willemite-II Si3N4 (I-43d), neutral Si_N, 28-atom cell
functional: GGA-PBE
net μ_spin per cell: 1 Bohr magnetons
max. atomic spin moment ms: 0.719 Bohr magnetons

ordered Sc0.875Al0.125N (C2/m), neutral V_Sc (site 1 of 4), 32-atom cell
functional: RPBE
remark: doubtful: the moment doesn't fit the electron count, so bands are partly filled on this k-mesh
net μ_spin per cell: 0.511 Bohr magnetons
max. atomic spin moment ms: 0.086 Bohr magnetons

BiSb3Te6, As_Te (site 1 of 6) in a sheet, 1 in 12
functional: GGA-PBE
remark: doubtful
net μ_spin per cell: 0.179 Bohr magnetons
max. atomic spin moment ms: 0.009 Bohr magnetons

VHfO4 (Pmn21), neutral vanadium-on-Hf antisite, 24-atom cell
functional: GGA-PBE
net μ_spin per cell: 4.998 Bohr magnetons
max. atomic spin moment ms: 1.374 Bohr magnetons